HISS run on diamond cubic Si in Fd-3m, Al on Si's site next to Sn on Si's site, net spin 1 μB at charge 0 and 0 μB at charge -1 (remark: the pair isn't bound at some charges) finished: mass-weighted displacement ΔQ between charge states 0 and -1 = 1.47 amu^½ Å, largest atomic displacement between the 0 and -1 charge states = 0.09 Å
HSE06 hybrid DFT run on ordered Hf0.5Zr0.5O2 in Pc, no. 7, H in an interstitial position paired with Y incorporated on the Zr sublattice (H_{i}–Y_{Zr}), net spin 1 μB at charge +1 and 0 μB at charge 0, in a metastable form at charge 0 (remark: the same atoms are lower as another defect) finished: mass-weighted displacement ΔQ between charge states +1 and 0 = 3.05 amu^½ Å, largest atomic displacement between the +1 and 0 charge states = 0.18 Å
HSE06 hybrid DFT run on diamond (C), As–vacancy pair (V_{C}–As_{C}), net spin 2 μB at charge +1 and 1 μB at charge 0 finished: mass-weighted displacement ΔQ between charge states +1 and 0 = 0.25 amu^½ Å, largest atomic displacement between the +1 and 0 charge states = 0.03 Å
HISS run on β-Si3N4, Ge incorporated on the Si sublattice paired with Ge incorporated on the Si sublattice (Ge_{Si}–Ge_{Si}), net spin 1 μB at charge -1 and 0 μB at charge -2, in a metastable form at charge -2 (remark: one charge is never the lowest (negative U)) finished: mass-weighted displacement ΔQ between charge states -1 and -2 = 2.62 amu^½ Å, largest atomic displacement between the -1 and -2 charge states = 0.39 Å
DD-r²SCAN run on α-Al2O3 in R-3c, no. 167, O vacancy paired with La incorporated on the Al sublattice (V_{O}–La_{Al}), net spin 0 μB at charge +2 and 1 μB at charge +1, in a metastable form at charge +1 finished: mass-weighted displacement ΔQ between charge states +2 and +1 = 1.88 amu^½ Å, largest atomic displacement between the +2 and +1 charge states = 0.20 Å
DD-r²SCAN run on bixbyite In2O3, H in an interstitial position paired with F in an interstitial position (H_{i}–F_{i}), net spin 1 μB at charge +1 and 0 μB at charge 0 finished: mass-weighted displacement ΔQ between charge states +1 and 0 = 3.26 amu^½ Å, largest atomic displacement between the +1 and 0 charge states = 0.19 Å
HISS run on 4H-SiC, Fe incorporated on the Si sublattice (Fe_{Si}), on the hexagonal site of Si, net spin 3 μB at charge +1 and 4 μB at charge 0 (remark: the spin is unsure) finished: mass-weighted displacement ΔQ between charge states +1 and 0 = 0.75 amu^½ Å, largest atomic displacement between the +1 and 0 charge states = 0.06 Å
DD-r²SCAN run on AlN, Pt incorporated on the Al sublattice (Pt_{Al}), net spin 1 μB at charge +2 and 2 μB at charge +1 finished: mass-weighted displacement ΔQ between charge states +2 and +1 = 1.42 amu^½ Å, largest atomic displacement between the +2 and +1 charge states = 0.12 Å
DD-r²SCAN run on GaAs, As vacancy paired with Se incorporated on the As sublattice (V_{As}–Se_{As}), net spin 1 μB at charge -1 and 0 μB at charge -2, in a metastable form at charge -1 (remark: one charge is never the lowest (negative U); the same atoms are lower as another defect; it has rearranged away from the named sites) finished: mass-weighted displacement ΔQ between charge states -1 and -2 = 1.85 amu^½ Å, largest atomic displacement between the -1 and -2 charge states = 0.10 Å
HSE06 hybrid DFT run on monoclinic ZrO2, C in an interstitial position (C_{i}), net spin 1 μB at charge -1 and 0 μB at charge -2, in a metastable form at charge -2 (remark: one charge is never the lowest (negative U)) finished: mass-weighted displacement ΔQ between charge states -1 and -2 = 2.19 amu^½ Å, largest atomic displacement between the -1 and -2 charge states = 0.15 Å
r2SCAN meta-GGA run on rutile SnO2 in P42/mnm, no. 136, vanadium incorporated on the Sn sublattice, net spin 0 μB at charge +1 and 1 μB at charge 0 finished: mass-weighted displacement ΔQ between charge states +1 and 0 = 1.45 amu^½ Å, largest atomic displacement between the +1 and 0 charge states = 0.09 Å
HISS run on InGaZnO4 in P2/m, no. 10, In vacancy paired with Al incorporated on the Zn sublattice (V_{In}–Al_{Zn}), with its cations ordered, on the In site with 6 O neighbours at a mean 2.19 Å, net spin 1 μB at charge -1 and 0 μB at charge -2 finished: mass-weighted displacement ΔQ between charge states -1 and -2 = 3.15 amu^½ Å, largest atomic displacement between the -1 and -2 charge states = 0.21 Å
HISS run on ZnO, As incorporated on the O sublattice (As_{O}), net spin 0 μB at charge +3 and 1 μB at charge +2 (remark: it has rearranged away from the named sites; the same atoms are lower as another defect; one charge is never the lowest (negative U)) finished: mass-weighted displacement ΔQ between charge states +3 and +2 = 13.49 amu^½ Å, largest atomic displacement between the +3 and +2 charge states = 1.02 Å
DD-r²SCAN run on alpha-quartz SiO2 in P3221, no. 154, Li in an interstitial position paired with S incorporated on the O sublattice (Li_{i}–S_{O}), net spin 1 μB at charge 0 and 0 μB at charge -1 (remark: one charge is never the lowest (negative U)) finished: mass-weighted displacement ΔQ between charge states 0 and -1 = 5.08 amu^½ Å, largest atomic displacement between the 0 and -1 charge states = 0.41 Å
HISS run on monoclinic HfO2 in P21/c, Nb on Hf's site next to Si on Hf's site, net spin 1 μB at charge 0 and 2 μB at charge -1, in a metastable form at charge -1 finished: mass-weighted displacement ΔQ between charge states 0 and -1 = 1.46 amu^½ Å, largest atomic displacement between the 0 and -1 charge states = 0.14 Å
HSE06 hybrid DFT run on V_Ga near the interface of an Al2O3 layer on the As-terminated In0.5Ga0.5As(001) surface, 5.4 Å into the In0.5Ga0.5As from interface 1, the upper As-terminated (001) face of In0.5Ga0.5As against Al2O3, at a site bonded to 4 As (remark: one site in one model; one charge is only metastable; the defect moves or rebonds away from this site; this method missed its lab check; includes rebonding) finished: mass-weighted displacement ΔQ between charge states +3 and +1 = 17.6 amu^½ Å